crystal, space group, case, functional, remark, change in the rigid work of separation per S atom (from the pure crystal's) [eV], peak traction (in rigid separation) [GPa], relative change in the peak traction (from the pure crystal's) [%]
cubic NTi, Fm-3m, "brittle cleavage along a (100) sheet of S solutes occupying N lattice sites, S at 2.79 atoms per nm² = 1 per 4 primitive cells of the plane, no net charge, fracture between atomic planes spaced 2.12 Å, Ti+N-terminated on both sides", r²SCAN, not checked against measurements, -1.28, 27.2, -15.0